Computed values

crystal  symmetry  theory  theoretical smallest direct gap [eV]  theoretical band gap with SOC [eV]  theoretical minimum vertical band gap in the presence of SOC [eV]
Pt2BrCl  R3m  HSE06 hybrid DFT  1.66  1.52  1.68